Calculated properties

## WO$_2$ (tungsten(IV) oxide) [Fm$\bar{3}$m], (001) in-plane biaxial strain of +1%, no out-of-plane cell relaxation
DFT-PBEsol results
ρλ perpendicular to the c-axis: 5.835 10⁻¹⁶ Ω m²
c-axis resistivity–mean free path product: 5.435 10⁻¹⁶ Ω m²
E$_{strained}$ − E$_{unstrained}$: 4.084 meV/atom
average in-plane stress (tensile positive): 6.412 GPa

## PtZnZr$_6$ [Pm$\bar{3}$]
MACE-MPA-0 (machine-learned potential) results
polycrystalline longitudinal sound velocity: 4.330 km/s
transverse sound velocity v$_t$ of the polycrystalline aggregate: 2.104 km/s
Θ$_D$ (elastic): 257.9 K

## GaRu$_3$Sc$_2$ [Cmmm]
DFT-HSE06 results
calculated band-gap energy: 0.0 eV

## GeSi$_4$Sn$_3$ [Cmm2], +4.5% isotropic strain within the (001) plane
DFT (LDA) results
remark: without LO-TO splitting
highest optical phonon frequency at Γ: 389 1/cm